## amorphous hydrogenated silicon carbonitride (a-SiCN:H) containing 39 at.% hydrogen (Si36N22C28H54 model), reaction Si-H + CH3OH → Si-OCH3 + H2 of one molecule with one Si-H bond, at one 1.5 Å bond picked for a low transition state, with the attacked Si bonded to 2 H, 1 N and 1 C, and the leaving H to 1 Si
r2SCAN+rVV10 results
remark: not checked against measurements; the glass is a bond-switching model
energy of the molecule beside the bond before it reacts (relative to the free gas and the empty glass): -0.60 eV

## carbon-doped oxide (SiCOH) with two CH3 for every three Si (amorphous Si27C18O45H54 model), reaction Si-CH3 + HCl → Si-Cl + CH4 of one molecule with one Si-CH3 bond, at one 1.84 Å bond picked for a low transition state, with the attacked Si bonded to 3 O and 1 C, and the leaving C to 3 H and 1 Si at angles of 109°, 112° and 112° to the bond
r2SCAN on r2SCAN+rVV10 geometries results
remark: not checked against measurements; the glass is a bond-switching model
energy of the molecule beside the bond before it reacts (relative to the free gas and the empty glass): -0.15 eV